TASK predicts that an In vacancy with added 3 H near the interface of amorphous Al2O3 on bixbyite In2O3(001) (3.7 Å into the bixbyite In2O3 from interface 1) (remark: one site in one model; one charge is only metastable; the same calculation in HSE06 missed its lab check) has an EV-referenced ε(+1/0) of bixbyite In2O3 of -0.23 eV.